DFT results

When Si-vacancy-assisted migration of Si-site B in SiC (3C, neutral, unpaired electrons: 1) is calculated with RPA+ on r²SCAN's orbitals (remark: r2SCAN's gap at that k-point is only 0.42 eV in one structure, and the RPA is unsure at small gaps; The program warned of lost_moment; this method missed its lab check), the migration energy E_m for 3D transport is 7.69 eV.
We ran RPA+ on r²SCAN's orbitals on W_i diffusion in AlN (wurtzite, +2 charge state, unpaired electrons: 2) (remark: this method missed its lab check) and found that its activation energy for migration in the (0 0 1) plane is 2.10 eV.
When O_i diffusion in Mn2Y2O7 (Fd-3m) (path: the easiest) is calculated with r²SCAN+U on a learned potential's paths, the migration energy is 1.01 eV.
When F migration by the vacancy mechanism in GaN (P63mc) (wurtzite, on N's site, paired with a vacancy of N, charge +3) is calculated with HSE (remark: The guest and the vacancy have formal charges of one sign, so they may repel, and be kept together only by the definition), the (0 0 1) in-plane migration barrier is 3.42 eV and the maximum E_saddle among steps that move the dopant is 3.22 eV.
We ran r²SCAN on a learned potential's paths on O vacancy diffusion in monoclinic WZnO4 (ion charge: -2, path: the easiest) and found that its migration energy is 0.96 eV.
When Co_i diffusion in CoTaP (Pnma) (path: the easiest) is calculated with r²SCAN on a learned potential's paths, the migration energy is 1.31 eV.
We ran CCSD(T) embedded in RPA+ on Zn_i diffusion in YF3 (orthorhombic, +2 charge state) (remark: this method missed its lab check) and found that its energy barrier to migration along [0 1 0] is 1.52 eV.
When Ar migration by the interstitial mechanism in Ga2O3 (β-phase, charge 0) is calculated with HSE (remark: this method missed its lab check), the energy barrier to migration along [0 1 0] is 0.31 eV.
We ran RPA+ on HSE06's orbitals on H migration by the interstitial mechanism in YOF (rhombohedral, charge -1) (remark: this method missed its lab check) and found that its migration energy E_m for 3D transport is 1.31 eV.
When Zr-vacancy-assisted migration of Zr-site Si in ZrO2 (monoclinic, -4 charge state) is calculated with RPA+ on r²SCAN's orbitals (remark: this method missed its lab check), the activation energy for migration in the (0 1 -1) plane is 4.57 eV.
When Zn migration by the vacancy mechanism in Cu (Fm-3m) (fcc, on Cu's site, paired with a vacancy of Cu) is calculated with r²SCAN, the migration barrier for 3D percolation is 0.80 eV, the maximum E_saddle among steps that move the dopant is 0.58 eV, the activation energy of the diffusion coefficient is 1.89 eV, the energy required to form a vacancy is 1.18 eV and the solute–vacancy binding energy E_b (E_b > 0 for attraction) is 0.09 eV. Experiment gives Cu (fcc, Fm-3m) an activation energy of diffusion of 45.6 kcal/mol (for Zn).
We ran r²SCAN on Pt_i diffusion in MgO (Fm-3m) (rock-salt, neutral) and found that its migration barrier for 3D percolation is 0.92 eV.